Q: What does LDA give for the neutral v_Mg defect (site 1 of 2) in MgZnSiO₄ (space group C2/m) (periodic cell with 28 atoms) (remark: doubtful: the moment doesn't fit the electron count, so bands are partly filled on this k-mesh)?
A: The total spin moment ms of the cell is 1.896 μ_B and the largest atomic spin magnetic moment is 0.234 μ_B.

Q: What does PBEsol give for RbAgO₂ (100) (space group C2/c) (9.8 Å thick)?
A: The ionization potential (IP) is 5.18 eV.

Task: estimate the MACE-MPA-0+D3(BJ) (machine-learned potential) result for Cd₄Zn₃HgSe₄Te₄ (space group Cm).
Answer: largest normal-mode wavenumber at the simulation cell's Brillouin-zone center 210.8 cm^-1 and ΔE_mix vs. R3m CdZnSeTe and R3m CdHgSeTe -1.866 meV per atom

Task: estimate the HISS result for Nb₄V₂Mo₃ (10-10) (space group P-3m1) (3.9 Å thick) (remark: doubtful: it includes the strain energy of another functional's geometry).
Answer: surface energy σ 2.93 J m⁻²